Crystal	Space group	System	Method	Remark	Result
Ge2Si	Cm, #8	Ga at the Si position (site 2 of 4), x_Ga = 4.17%	mBEEF	-	calculated largest eigenvalue gap in the neighborhood of the Fermi level 0.624 eV; calculated highest occupied to lowest unoccupied eigenvalue gap 0.000 eV
YScFe2CGe2	Cm	(010) surface, 9.6 Å film	GGA-PBEsol	-	WF 4.3 eV
(110)-oriented Mg2La3In surface	P4/mmm, #123	slab thickness = 11.0 Å	HISS	-	WF 3.2 eV
Ti5Cr3N8	P4mm	-	GGA-PBEsol	-	enthalpy of formation -1.4 eV per atom
(001)-oriented Ca2In2Bi3 surface	C2/m, #12	slab thickness = 10.5 Å	EV93	-	density of states within about 0.2 eV of the Fermi energy 0.405 states/eV per atom
Pt5In	P-62m	Co substituting for Pt (next to 3 In and 9 Pt), 20% Co	PBEsol+DMFT	-	max. long-lived d moment (PM state) 1.748 Bohr magnetons; max. d-shell μ_inst 1.916 Bohr magnetons
(010)-oriented B3PAsSb surface	Cm, #8	slab thickness = 5.1 Å	DFT-LDA	-	WF 5.6 eV
(100)-oriented CaRuGa2 surface	Pnma, #62	slab thickness = 11.0 Å	GGA-PBEsol	-	WF 4.1 eV
MgZr3Ti2	P4/mmm, #123	-	HSE06 hybrid DFT	-	density of states within about 0.4 eV of the Fermi energy 0.777 states/eV per atom
YZrZn	Cmcm	neutral Zn vacancy, 36-atom cell, from the pure elements	SOGGA	doubtful: it includes the strain energy of another functional's geometry	formation energy E_f 1.5 eV
Fe5Rh3	Im-3m	-	r2SCAN meta-GGA	-	density of states within about 0.4 eV of the Fermi energy 0.471 states/eV per atom; spin polarization P close to the Fermi level -58.36 %; arithmetic mean of the Voigt and Reuss shear moduli 106.4 GPa; E_VRH 273.6 GPa; elastic stiffness coefficient c11 322.2 GPa; elastic stiffness coefficient c12 158.0 GPa
HgZnSSe	P2221, #17	-	HSE06 hybrid DFT	-	a 5.776 Å; b-axis length 5.854 Å; lattice parameter c 5.776 Å
BaPtAuBi2	P21/m, #11	-	r2SCAN meta-GGA	-	calculated bandgap 0.0 eV
θ-TaN	P-6m2, #187	Nb at the Ta position, x_Nb = 5.56%	GGA-PBEsol	-	density of states within about 0.4 eV of the Fermi energy 0.065 states/eV per atom
Ca2Ni3CuSi2	P3m1	(11-20) surface, 7.9 Å film	HSE12s	-	WF 3.8 eV
ZrTi2Fe3	P4/mmm, #123	-	PBEsol+DMFT	-	calculated bandgap 0.0 eV
NiZn13	C2/m	-	PET-OMat-S (machine-learned potential)	-	K0 80 GPa
Pt3Cu4Al	R3m, #160	-	PET-OMAD-S (machine-learned potential)	-	enthalpy of formation -0.1 eV per atom
Zr2NiSi3	Fmmm, #69	Ta at the Zr position (next to 2 Ni and 10 Si), 1 out of 8	GGA-PBEsol	-	density of states within about 0.4 eV of the Fermi energy 0.294 states/eV per atom
(100)-oriented ScPdAg surface	I4mm, #107	slab thickness = 8.5 Å	mBEEF	-	WF 3.7 eV
CsReF6	R-3	(11-20) surface, 4.0 Å film	SevenNet-l3i5+D3(BJ) (machine-learned potential)	-	E_surf 0.2 J/m^2
HfTaSe	P4/nmm, #129	-	r²SCAN+D3(BJ)	-	volume 20 Å³ per atom
V5W11	P4/mmm, #123	neutral vanadium monovacancy (site 1 of 3), 32-atom supercell	GGA-PBEsol	-	density of states within about 0.4 eV of the Fermi energy 0.619 states/eV per atom
InGeS3	-	neutral Ge antisite on the S site (site 3 of 3) in a sheet, 30-atom simulation cell, with respect to the elemental phases	DFT-LDA	doubtful: it includes the strain energy of another functional's geometry	formation energy E_f 2.2 eV